Calculated properties

compound, space group, case, method, remark, ε(0)
hafnium germanate, No. 141, -, GGA-PBEsol, -, 13.9
Ca3ZnN2O, P4/mmm, -, GGA-PBEsol, doubtful, 16.5
O7 Sb2 Zn2, No. 15, -, r²SCAN, -, 9.9
Br2 Cl2 F4 K1 Rb3, No. 38, -, r²SCAN, -, 7.8
In3AlP4, R3m, +0.75% shear strain between [11-20] and [0001], GGA-PBEsol, doubtful, 13.0
Ag1 I6 Li1 Pb2, No. 146, at 8 GPa, r²SCAN, -, 13.4
S1 Se3 Sr6 Te2, No. 12, -, r²SCAN, -, 11.3
SrMgNBr, R-3m, -, GGA-PBEsol, -, 17.2
LiRhS2, P-3m1, -, LDA, doubtful, 19.4
Hg1 P2, No. 33, [001] axis strained uniaxially by +0.75%, r²SCAN, -, 15.5
Li4ZnN2, R-3m, -, GGA-PBEsol, -, 9.8
As2 Mg2 Na1 Rb1, No. 99, -, r²SCAN, -, 12.8
Ca4 Cl5 P1, No. 12, same cell size and shape as Ca₄PBr₅, GGA-PBEsol, -, 9.6
Cs2 Hg1 S4 Sn1, No. 5, -, r²SCAN, -, 10.0
Cs1 F6 Ga1 Rb2, No. 2, -, GGA-PBEsol, -, 7.2
LiLaTe2, R-3m, -, GGA-PBEsol, -, 20.2
Ba4SiGeO4Se4, Pm, -, GGA-PBEsol, -, 12.5
Ba1 O8 P2 Si1, No. 12, "-3% [010] uniaxial strain, lateral dimensions fixed", r²SCAN, -, 7.4
Cl6 In2 Pb1 Sr1, No. 146, -, GGA-PBEsol, -, 14.9
C6 Hf1 Si5, No. 146, "biaxial ε∥ = -1.5%, (0001) plane", r²SCAN, -, 12.7
Ga1 In1 Li2 Se4, No. 82, at 6 GPa, r²SCAN, -, 7.9
magnesium selenide, No. 160, "+3% [11̄00] uniaxial strain, lateral dimensions fixed", GGA-PBEsol, -, 7.5
Al2 In3 N8 Sc3, No. 10, [010] axis strained uniaxially by -3%, GGA-PBEsol, -, 83.4
sodium indate, No. 122, -, r²SCAN, -, 7.5